MgAl2S4 in Fd-3m
functional: DFT-r2SCAN
mean force-constant self-term for Mg: 124 N/m
mean force-constant self-term for Al: 137 N/m
mean force-constant self-term for S: 150 N/m